compound  symmetry  case  functional  remark  result
MoO3-II  P21/m  O vacancy, site 2e at 0.6 0.25 0.18  hybrid DFT (HSE06)  further charges may be stable  transition level above valence band (+2/+1) 2.25 eV; transition level below conduction band (+2/+1) 1.29 eV; transition level above valence band (+1/0) 2.62 eV; transition level below conduction band (+1/0) 0.92 eV
barium trisulfide (BaS3)  No. 113  selenium replacing sulfur, site 2c at 0 0.5 0.21  r2SCAN+rVV10 with HSE06 band edges  further charges may be stable  transition level above valence band (+1/0) 0.10 eV; transition level below conduction band (+1/0) 2.37 eV
BaGa(BO3)F2  No. 176  oxygen antisite on the fluorine site  r2SCAN with HSE06 band edges  -  transition level above valence band (+2/+1) 0.39 eV; transition level below conduction band (+2/+1) 6.82 eV; transition level above valence band (+1/0) 1.63 eV; transition level below conduction band (+1/0) 5.58 eV; transition level above valence band (0/-1) 2.69 eV; transition level below conduction band (0/-1) 4.52 eV
InTa(PO4)2(SO4)  No. 9  hydrogen in an interstitial position  DD-RSH-CAM  -  transition level above valence band (+1/0) 5.53 eV; transition level below conduction band (+1/0) 2.04 eV; transition level above valence band (0/-1) 6.79 eV; transition level below conduction band (0/-1) 0.78 eV
HP2-SiS2  P21/c  Mn on Si's site, site 4e at 0.2 0.13 0.66  r2SCAN with HSE06 band edges  further charges may be stable  transition level above valence band (0/-1) 1.75 eV; transition level below conduction band (0/-1) 2.12 eV; transition level above valence band (-1/-2) 2.87 eV; transition level below conduction band (-1/-2) 0.99 eV
LiCuCO3  P21/c  Cl on O's site, site 4e at 0.14 -0.0 0.32  hybrid DFT (HSE06)  -  transition level above valence band (+1/-1) 0.94 eV; transition level below conduction band (+1/-1) 2.62 eV
chalcopyrite magnesium silicon phosphide  No. 122  interstitial phosphorus  hybrid DFT (HSE06)  -  transition level above valence band (+3/+1) 0.20 eV; transition level below conduction band (+3/+1) 1.80 eV; transition level above valence band (+1/0) 1.12 eV; transition level below conduction band (+1/0) 0.88 eV; transition level above valence band (0/-1) 1.28 eV; transition level below conduction band (0/-1) 0.73 eV
HgCdTeSe  R3m  interstitial H  hybrid DFT (HSE06)  -  transition level above valence band (+1/0) 0.40 eV; transition level below conduction band (+1/0) 0.00 eV
wurtzite aluminum nitride  -  oxygen replacing nitrogen  hybrid DFT (HSE06)  -  transition level above valence band (+1/-1) 5.14 eV; transition level below conduction band (+1/-1) 0.46 eV
HgCd3S4  No. 215  fluorine replacing sulfur  r2SCAN+rVV10 with HSE06 band edges  further charges may be stable  transition level above valence band (+1/-1) 1.57 eV; transition level below conduction band (+1/-1) 0.10 eV
Mg5SeS4  No. 139  lithium replacing magnesium, site 2a at 0 0 0  r2SCAN with HSE06 band edges  further charges may be stable  transition level above valence band (0/-1) 0.54 eV; transition level below conduction band (0/-1) 2.98 eV
Sr3InRhO6  No. 167  magnesium replacing indium  r2SCAN with HSE06 band edges  further charges may be stable  transition level above valence band (0/-1) 0.96 eV; transition level below conduction band (0/-1) 2.36 eV
Sr6Y2Al4O15  No. 5  vacancy on the oxygen sublattice, site 4c at 0.07 0.61 0.69  hybrid DFT (HSE06)  further charges may be stable; From another starting structure this defect rearranged the whole cell, so a lower form exists, its energies are upper limits, and its levels may be wrong  transition level above valence band (+2/+1) 2.94 eV; transition level below conduction band (+2/+1) 2.79 eV; transition level above valence band (+1/0) 3.65 eV; transition level below conduction band (+1/0) 2.07 eV
NiAs-type magnesium telluride  -  fluorine replacing tellurium  r2SCAN+rVV10 with HSE06 band edges  -  transition level above valence band (+1/0) 1.50 eV; transition level below conduction band (+1/0) 0.01 eV
Ge2SiS4  No. 14  germanium antisite on the silicon site  hybrid DFT (HSE06)  -  transition level above valence band (0/-2) 2.17 eV; transition level below conduction band (0/-2) 0.88 eV
scandium dioxide (ScO2)  No. 12  carbon replacing oxygen, site 4i at 0.4 0 0.55  DD-RSH-CAM  -  transition level above valence band (+2/+1) 1.51 eV; transition level below conduction band (+2/+1) 5.20 eV